Task: estimate the HSE06 ΔSCF on r²SCAN+rVV10 geometries result for a Cl atom (bonded to Ge; accepting an H bond from O; one of 3 alike) of intact adsorbed GeCl4 on hydroxylated monoclinic HfO2(-111), with 2.3 terminal OH and 2.3 bridging OH per nm² (coverage 0.76 per nm²) (remark: its lab check passed, but had no case like this; at best metastable, as a reacted form is lower).
Answer: core-level Cl 2p3/2 binding energy (from the vacuum level of the adsorbate-free surface, calibrated to one measured line) 203.55 eV

Task: estimate the r²SCAN ΔSCF on r²SCAN+rVV10 geometries result for a Cl atom (bonded to W) of intact adsorbed WCl5 on clean Ir(111) (adsorption density 0.98 nm⁻²) (remark: its lab check passed, but had no case like this; a charge-transfer final state, so the main line may lie higher).
Answer: core-level Cl 2p3/2 binding energy (from the Fermi level, calibrated to one measured line) 197.55 eV

Task: estimate the PBEsol ΔSCF on r²SCAN+rVV10 geometries result for a Cl atom (in Cl4Si2; bonded to Si; one of 4 alike) of the adsorbed product of the step O-H* + O-Si(SiCl3)Cl2* → (O)2Si(SiCl3)Cl* + HCl (earlier: Si2Cl6 binds at O-H and loses Cl as HCl; SiCl3 = trichlorosilyl) on Si(100)-(2×1), with one OH and one H on each dimer, and every OH on the same side of the row (coverage 0.85 per nm²) (remark: its lab check passed, but had no case like this; the surface is metastable, as it has a lower form; the product may have lower forms).
Answer: core-level Cl 2p3/2 binding energy (from the vacuum level of the adsorbate-free surface, calibrated to one measured line) 204.76 eV

Task: estimate the HSE06 ΔSCF on r²SCAN+rVV10 geometries result for a Cl atom (bonded to N of the surface) of reacted Cl2 (split into Cl (on Al) and Cl (on N)) on bare AlN(10-10) (coverage 1.08 per nm²) (remark: its lab check passed, but had no case like this; other products may be lower; less sure, as electrons probably drifted into a level that the hole pulls down).
Answer: core-level Cl 2p3/2 binding energy (from the vacuum level of the adsorbate-free surface, calibrated to one measured line) 205.61 eV

Task: estimate the HSE06 ΔSCF on r²SCAN+rVV10 geometries result for a Cl atom (bonded to Mo; accepting an H bond from O) of intact adsorbed MoO2Cl2 on La2O3(0001) (hexagonal, hydroxylated, 10.0 OH/nm²) (adsorption density 0.83 nm⁻²) (remark: its lab check passed, but had no case like this; one of several forms of this termination; the surface is metastable, as it has a lower form; partly dissociated, with a bond stretched by over 18%; a bond of the surface opens; a little less sure, as it converged slowly).
Answer: core-level Cl 2p3/2 binding energy (from the vacuum level of the adsorbate-free surface, calibrated to one measured line) 202.18 eV

Q: What does r²SCAN ΔSCF on r²SCAN+rVV10 geometries give for a Cl atom (in BCl2; bonded to B, and to Zr of the surface; one of 2 alike) of the adsorbed product of the step O-H* + BCl3 → O-BCl2* + HCl on hydroxyl-covered monoclinic ZrO2(-111) with a bridging OH density of 4.5 × 10¹⁴ cm⁻² (adsorption density 0.75 nm⁻²) (remark: its lab check passed, but had no case like this; the product may have lower forms)?
A: The core-level Cl 2p3/2 binding energy (from the vacuum level of the adsorbate-free surface, calibrated to one measured line) is 203.64 eV.

Task: estimate the HSE06 ΔSCF on r²SCAN+rVV10 geometries result for a Cl atom (bonded to B; one of 3 alike) of intact adsorbed BCl3 on amorphous Si3N4 slab with 4.3 F/nm² and 4.3 NH/nm² on its surface (adsorption density 0.86 nm⁻²) (remark: its lab check passed, but had no case like this; one small patch, and a learned potential made the glass; the surface is metastable, as it has a lower form).
Answer: core-level Cl 2p3/2 binding energy (from the vacuum level of the adsorbate-free surface, calibrated to one measured line) 203.61 eV

Task: estimate the PBEsol ΔSCF on r²SCAN+rVV10 geometries result for a Cl atom (in ClHO2V; bonded to V) of the adsorbed product of the step O-VOCl2* + H2O → O-VOCl(OH)* + HCl (earlier: VOCl3 binds at O-H and loses Cl as HCl) on α-cristobalite SiO2(101) with 4.9 single silanols per nm² (coverage 0.61 per nm²) (remark: its lab check passed, but had no case like this; the product may have lower forms).
Answer: core-level Cl 2p3/2 binding energy (from the vacuum level of the adsorbate-free surface, calibrated to one measured line) 205.08 eV

Q: What does HSE06 ΔSCF on r²SCAN+rVV10 geometries give for a Cl atom (in ClMoO2; bonded to Mo) of the adsorbed product of the step Ge-H* + MoO2Cl2 → Ge-MoO2Cl* + HCl on fully H-covered Ge(111) (one terminal H per top Ge) (adsorption density 0.80 nm⁻²) (remark: its lab check passed, but had no case like this; the product may have lower forms; less sure, as electrons probably drifted into a level that the hole pulls down)?
A: The core-level Cl 2p3/2 binding energy (from the vacuum level of the adsorbate-free surface, calibrated to one measured line) is 204.07 eV.

Q: What does r²SCAN ΔSCF on r²SCAN+rVV10 geometries give for a Cl atom (in Cl2Sn; bonded to Sn, and to Ti of the surface; one of 2 alike) of reacted SnCl4 (split into Cl2Sn (on Si and Ti) and 2 × Cl (on Ti)) on TiSi2(001) (Strukturbericht C54, clean surface) (adsorption density 0.64 nm⁻²) (remark: its lab check passed, but had no case like this; the thin slab distorts; the surface is metastable, as it has a lower form; other products may be lower)?
A: The core-level Cl 2p3/2 binding energy (from the Fermi level, calibrated to one measured line) is 198.44 eV.

Task: estimate the r²SCAN ΔSCF on r²SCAN+rVV10 geometries result for a Cl atom (in Cl5Si2; bonded to Si; one of 4 alike) of the adsorbed product of the step O-H* + Si2Cl6 → O-Si(SiCl3)Cl2* + HCl (SiCl3 = trichlorosilyl) on In2O3(111) (bixbyite, hydroxylated, bridging OH: 3.4 nm⁻²) (adsorption density 0.56 nm⁻²) (remark: its lab check passed, but had no case like this; the product may have lower forms).
Answer: core-level Cl 2p3/2 binding energy (from the vacuum level of the adsorbate-free surface, calibrated to one measured line) 204.08 eV

Task: estimate the HSE06 ΔSCF on r²SCAN+rVV10 geometries result for a Cl atom (in C3H7Cl2Si; bonded to Si) of reacted Si(nPr)Cl3 (split into C3H7Cl2Si (on Cu and O) and Cl (on Cu)) on clean Cu2O(111) slab (adsorption density 0.81 nm⁻²) (remark: its lab check passed, but had no case like this; another termination may be more stable; the surface is metastable, as it has a lower form; includes a rearrangement of the slab; other products may be lower).
Answer: core-level Cl 2p3/2 binding energy (from the vacuum level of the adsorbate-free surface, calibrated to one measured line) 205.33 eV